Simulation summary

When GeSe (No. 166) (shear strain of +3.6% between the [1-100] and [11-20] directions) is calculated with DFT (LDA), the strain energy Es is 4.069 meV/atom and the stress in shear is 1.586 GPa.